compound  case  method  remark  result
Al-P bond breaking by OH⁻(aq) in AlP modeled as an Al(OH)2(H2O)-PH2 cluster  explicit solvation by 3 extra waters, 1 molar etchant, hydrolytic mechanism  r2SCAN-D4/SMD//B3LYP-D4  this method missed its lab check; includes the metal's uptake of water; the metal may hold too few waters  Gibbs free energy of the reactant complex relative to the separated reactants at 25 °C -70.8 kJ/mol; G_rel(TS1), separated-reactant reference, Al–P cleavage, 25 °C -39.7 kJ/mol; relative Gibbs energy of the intermediate with respect to the separated reactants, with the bond broken and no new group other than water on the metal, at 25 °C -68.4 kJ/mol; product-complex free energy at 25 °C, referenced to the free reactants -138.6 kJ/mol
the aqueous cleavage of the Si-C bond of Si(OSiH3)2(OH)-CH3 (a cluster model of a low-k organosilicate) by H3PO4  3 further explicit waters, etchant at 1 mol/L, direct path with no adduct  ωB97M-V/SMD//B3LYP-D4  this method missed its lab check  Gibbs free energy of the reactant complex relative to the separated reactants at 25 °C 27.8 kJ/mol; Gibbs free energy of activation from the separated reactants, Si–O forming, Si–C breaking, 3 H transferred, T = 25 °C 189.9 kJ/mol; product-complex free energy at 25 °C, referenced to the free reactants -69.2 kJ/mol
aqueous oxidation of the Si-B bond of SiH2(OH)-BH3⁻ (a cluster model of boron-doped silicon) by H2O2 with F⁻  one-step oxidation mechanism, with 3 additional explicit waters, etchant as a preformed complex at 1 M  LC-ωPBE-D3(BJ)/SMD//B3LYP-D4  this method missed its lab check; continuum solvation is poor at so high a charge  Gibbs free energy of the reactant complex relative to the separated reactants at 25 °C 25.2 kJ/mol; ΔG‡ (separated-reactant reference), Si-O and B-O formation with Si-B and O-O rupture and H transfer, 25 °C 151.7 kJ/mol; product-complex free energy at 25 °C, referenced to the free reactants -453.6 kJ/mol
acetic-acid-assisted hydrolysis of the Si-O bond in SiF3-OSi(OH)3, a cluster model of SiO2, in aqueous solution  associative attack at 1 molar etchant, with 3 more water molecules included explicitly  ωB97M-V/SMD//B3LYP-D4  this method missed its lab check  Gibbs free energy of the reactant complex relative to the separated reactants at 25 °C 9.4 kJ/mol; G_rel of the 1st TS (forming Si–O bond, 25 °C, zero at separated reactants) 14.0 kJ/mol; ΔG(INT1, adduct) at 25 °C relative to separated reactants 3.1 kJ/mol; relative free energy of TS2 at 25 °C (Si-O bond formation, separated reactants taken as zero) 25.6 kJ/mol; relative Gibbs energy of the adduct INT2 (25 °C, separated reactants as zero) 4.0 kJ/mol; Gibbs free energy of the third intermediate (adduct) relative to the separated reactants at 25 °C 22.0 kJ/mol
SiH(OH)-Si bond along an edge of a ten-atom silicon cage with H caps, as on Si(100), under aqueous H2O2/NH3 oxidation  nonconcerted oxidation, 3 additional explicit H₂O, 1 M preformed etchant complex  PBE0-D3(BJ)/SMD//B3LYP-D4  this method missed its lab check  Gibbs free energy of the reactant complex relative to the separated reactants at 25 °C 5.9 kJ/mol; G_rel of the 1st TS (forming Si–O bond, 25 °C, zero at separated reactants) 47.7 kJ/mol; free energy of the adduct intermediate relative to the isolated reactants at 25 °C 37.8 kJ/mol; Gibbs free energy of TS2 (Si–O formation, Si–Si and O–O cleavage, H transfer) relative to the separated reactants at 25 °C 35.6 kJ/mol; product-complex free energy at 25 °C, referenced to the free reactants -466.4 kJ/mol
aqueous cleavage of the Si-N bond of Si(OSi(OH)3)(OH)2-NHSiH3 (a cluster model of nitride with silica on it) by two HF  associative reaction path, 1 M etchant as a preformed complex, 3 added explicit waters  ωB97M-V/C-PCM//B3LYP-D4  this method missed its lab check  Gibbs free energy of the reactant complex relative to the separated reactants at 25 °C 29.2 kJ/mol; ΔG at 25 °C from the separated reactants to the first transition state (Si–F bond formation with hydrogen transfer) 27.9 kJ/mol; free energy of the adduct intermediate relative to the isolated reactants at 25 °C -11.2 kJ/mol; Gibbs free energy of TS2 (Si–N bond cleavage) relative to the separated reactants at 25 °C -2.9 kJ/mol; product-complex free energy at 25 °C, referenced to the free reactants -52.2 kJ/mol
acidic Si–O hydrolysis (cluster: Si(OH)F2-OSiH3, model for: SiO2, etchant: aq. H3O⁺)  associative attack at 1 molar etchant, with 4 more water molecules included explicitly  r2SCAN-D4/SMD//B3LYP-D4  this method missed its lab check; probably too high, as the hydronium must stay beside the bond  Gibbs free energy of the reactant complex relative to the separated reactants at 25 °C 18.0 kJ/mol; G_rel of the 1st TS (forming Si–O bond, 25 °C, zero at separated reactants) 47.6 kJ/mol; ΔG(INT1, adduct) at 25 °C relative to separated reactants 34.1 kJ/mol; relative Gibbs energy of the adduct INT2 (25 °C, separated reactants as zero) 40.8 kJ/mol; Gibbs free energy of the third intermediate (adduct) relative to the separated reactants at 25 °C 49.6 kJ/mol; relative Gibbs energy of TS4 (Si-O bond breaking, 25 °C, separated reactants set to zero) 57.8 kJ/mol
Si-O bond cleavage in the Si(OH)3-OC2H5 cluster model of deposited SiO2 by HF in aqueous solution  associative attack at 1 molar etchant, with 3 more water molecules included explicitly  LC-ωPBE-D3(BJ)/SMD//B3LYP-D4  this method missed its lab check  Gibbs free energy of the reactant complex relative to the separated reactants at 25 °C 15.4 kJ/mol; G_rel of the 1st TS (forming Si–F bond, 25 °C, zero at separated reactants) 70.4 kJ/mol; ΔG(INT1, adduct) at 25 °C relative to separated reactants 53.3 kJ/mol; relative Gibbs energy of the adduct INT2 (25 °C, separated reactants as zero) 23.5 kJ/mol; G(TS3, Si-O breaking) − ΣG(isolated reactants) at 25 °C 29.3 kJ/mol; product-complex free energy at 25 °C, referenced to the free reactants -1.5 kJ/mol